| Compound | Space group | Case | Theory | Remark | Result |
|---|---|---|---|---|---|
| ScN (scandium nitride) | Fm-3m | sheared along [110] on (001), cell otherwise free to relax | RPBE | not checked against measurements; in r2SCAN an instability sets in before the peak | engineering shear strain at the peak stress 24.5 % |
| polar orthorhombic (Pca21) HfO2 with La on 6.25% of the cation sites and P on 6.25% of the cation sites | - | stress-free, one quasi-random Hf28La2P2O64 cell, lowest unconstrained path found for polarization reversal in 32 formula units | HSE06 on r2SCAN+rVV10 geometries | the polar phase is strongly distorted | theoretical band gap (at the transition state) 5.62 eV |
| pre-reaction complex of the gas-phase protolysis WCl5 + CH3C(O)OH → W(CH3C(O)O)Cl4 + HCl | - | doublet state | r2SCAN-D4//ωB97X-D3(BJ) | not checked against measurements; strong spin-orbit coupling is left out | enthalpy at 298 K relative to the separated reactants -96.5 kJ/mol |
| CHOH* → COH* + H* on Al/Cu-terminated θ-CuAl2(101) | - | - | RPBE//rev-vdW-DF2 | - | activation barrier from the adsorbed reactant 1.11 eV |
| ferroelectric LiNbO3 | R3c | Re on Nb's site | HSE06 | - | distance from the Re atom to its nearest neighbour, O (charge +2) 1.76 Å; displacement of the Re atom from the lattice site (charge +2) 0.08 Å; distance from the Re atom to its nearest neighbour, O (charge +1) 1.76 Å; displacement of the Re atom from the lattice site (charge +1) 0.08 Å; distance from the Re atom to its nearest neighbour, O (charge 0) 1.86 Å; displacement of the Re atom from the lattice site (charge 0) 0.10 Å |
| gaseous MnCp(CO)2(CNMe) | - | name: dicarbonyl(cyclopentadienyl)(methyl isocyanide)manganese | B2GP-PLYP-D3(BJ)//ωB97X-D3(BJ) | not checked against measurements; spin-contaminated; the ion is at best metastable; a dipole-bound anion wouldn't show in this basis | adiabatic electron affinity -0.58 eV |
| CrF3(01-12) (5-fold-coordinated site) | - | reaction Cr* + 3 F* + H(Me2amd)(g) → Cr vacancy + CrF2(Me2amd)(g) + HF(g) (Me2amd = N,N'-dimethylacetamidinate) at a top Cr atom (originally bonded to 5 F), surface unit cell of 1.27 nm² | rev-vdW-DF2//r2SCAN+rVV10 | r2SCAN+rVV10 missed its lab check on which materials etch; includes a rearrangement of the surface; its electronic state is in doubt | overall reaction energy per atom removed 4.61 eV |
| pristine ruthenium (10-10) surface | - | recoil ejection of Ru from the surface, kick 50° from the outward normal at a random open azimuth to the outermost Ru atom with 8 Ru-Ru bonds to the surface, 0.92 nm² cell at 0 K, single trajectory after a 17.2 eV recoil | r2SCAN molecular dynamics | - | force pulling the Ru back (at 132.71 fs) 1.44 eV/Å; force pulling the Ru back (at 177.47 fs) 0.46 eV/Å; force pulling the Ru back (at 234.12 fs) 0.26 eV/Å |